compound, symmetry, functional, result
Y2FeRh5B2, P4/mbm, r²SCAN+SOC, magnetocrystalline anisotropy constant -0.92 MJ/m³; MCA energy -0.81 meV per magnetic atom
tetragonal Co₂NiGa₄, I4/mmm, r²SCAN+SOC, magnetocrystalline anisotropy constant -0.45 MJ/m³; MCA energy -0.13 meV per magnetic atom
triclinic V(C₄O₄)(OH)·3H₂O, P1̄, r²SCAN+SOC, magnetocrystalline anisotropy constant 0.0054 MJ/m³; MCA energy 0.0063 meV per magnetic atom
tetragonal Y₂Mg₂Fe, I4/mmm, r²SCAN+SOC, magnetocrystalline anisotropy constant -0.89 MJ/m³; MCA energy -0.67 meV per magnetic atom
orthorhombic TiFe₆Ga₆, Immm, r²SCAN+SOC, magnetocrystalline anisotropy constant 0.074 MJ/m³; MCA energy 0.014 meV per magnetic atom; anisotropy field 0.21 T; dimensionless magnetic hardness (κ) 0.34; theoretical limit of the magnetic energy product (BH)_max 114 kJ/m³
Ni3Cu, I4/mmm, r²SCAN+SOC, magnetocrystalline anisotropy constant -0.32 MJ/m³; MCA energy -0.029 meV per magnetic atom
Ti2VPt, P4/mmm, r²SCAN+SOC, magnetocrystalline anisotropy constant 0.012 MJ/m³; MCA energy 0.0045 meV per magnetic atom
KBeVTe3, P21/m, r²SCAN+SOC, magnetocrystalline anisotropy constant 0.060 MJ/m³; MCA energy 0.064 meV per magnetic atom
tetragonal ScFe₂B₂C, I4/mmm, r²SCAN+SOC, magnetocrystalline anisotropy constant -0.65 MJ/m³; MCA energy -0.13 meV per magnetic atom
tetragonal MnNi₉Zn₂, P4/mmm, r²SCAN+SOC, magnetocrystalline anisotropy constant -0.20 MJ/m³; MCA energy -0.021 meV per magnetic atom
Mo2CrGe, P42/mmc, r²SCAN+SOC, magnetocrystalline anisotropy constant -0.22 MJ/m³; MCA energy -0.079 meV per magnetic atom
ScMn3Ge2, P63/mmc, r²SCAN+SOC, magnetocrystalline anisotropy constant 0.50 MJ/m³; MCA energy 0.10 meV per magnetic atom; anisotropy field 3.8 T; dimensionless magnetic hardness (κ) 2.39; theoretical limit of the magnetic energy product (BH)_max 22 kJ/m³
orthorhombic MnSnSb, Fddd, r²SCAN+SOC, magnetocrystalline anisotropy constant 0.97 MJ/m³; MCA energy 0.39 meV per magnetic atom; anisotropy field 4.2 T; dimensionless magnetic hardness (κ) 1.90; theoretical limit of the magnetic energy product (BH)_max 68 kJ/m³
Cr2GaC, P63/mmc, r²SCAN+SOC, magnetocrystalline anisotropy constant -0.46 MJ/m³; MCA energy -0.068 meV per magnetic atom
tetragonal LaCoPN, P4/nmm, r²SCAN+SOC, magnetocrystalline anisotropy constant -0.29 MJ/m³; MCA energy -0.11 meV per magnetic atom
ZrFeNiSi2, I-4m2, r²SCAN+SOC, magnetocrystalline anisotropy constant 0.089 MJ/m³; MCA energy 0.038 meV per magnetic atom
tetragonal CoNi₄Cu, P4/mmm, r²SCAN+SOC, magnetocrystalline anisotropy constant 0.23 MJ/m³; MCA energy 0.018 meV per magnetic atom; anisotropy field 0.67 T; dimensionless magnetic hardness (κ) 0.63; theoretical limit of the magnetic energy product (BH)_max 140 kJ/m³
orthorhombic MnRu₄Al₃, Pmmm, r²SCAN+SOC, magnetocrystalline anisotropy constant 0.31 MJ/m³; MCA energy 0.20 meV per magnetic atom; anisotropy field 2.6 T; dimensionless magnetic hardness (κ) 2.07; theoretical limit of the magnetic energy product (BH)_max 18 kJ/m³
ScCrRh4In2, P4/mmm, r²SCAN+SOC, magnetocrystalline anisotropy constant 0.50 MJ/m³; MCA energy 0.40 meV per magnetic atom
Y5Co2Ag, I4/mcm, r²SCAN+SOC, magnetocrystalline anisotropy constant 0.28 MJ/m³; MCA energy 0.17 meV per magnetic atom
orthorhombic Hf₃Fe₄Ge₄, Immm, r²SCAN+SOC, magnetocrystalline anisotropy constant 0.84 MJ/m³; MCA energy 0.22 meV per magnetic atom
tetragonal TiCoRh₄Zn₂, P4/mmm, r²SCAN+SOC, magnetocrystalline anisotropy constant 0.79 MJ/m³; MCA energy 0.53 meV per magnetic atom
rhombohedral MnPt₃Se₈, R3̄m, r²SCAN+SOC, magnetocrystalline anisotropy constant 0.0099 MJ/m³; MCA energy 0.017 meV per magnetic atom
tetragonal Ti₃CoZn₂, P4/mmm, r²SCAN+SOC, magnetocrystalline anisotropy constant -0.11 MJ/m³; MCA energy -0.059 meV per magnetic atom